Simulation summary

## wurtzite gallium mononitride, Mo interstitial (Mo_i), charge +1, spin 1/2, about C3v symmetry, nucleus: Ga with 4 N at 1.92 to 1.95 Å, 4.13 Å from the atom with the most spin, mean of 3 alike
PBEsol on HSE06 geometries results
quadrupole coupling eQVzz/h of ⁶⁹Ga: 5.54 MHz
net spin on the atom (in its Voronoi cell): 0.002 electrons